Calculated properties

1. bilayer of H-WSTe (S-W-Te from the bottom) on H-WSTe (Te-W-S from the bottom) in AbA BcB stacking, stacking listed bottom to top, anions in uppercase: rev-vdW-DF2 with spin-orbit coupling (remark: not checked against measurements) valence band splitting at the K point (top two bands) 88 meV, average electrostatic potential at the top-layer atoms relative to the bottom-layer atoms -86.5 mV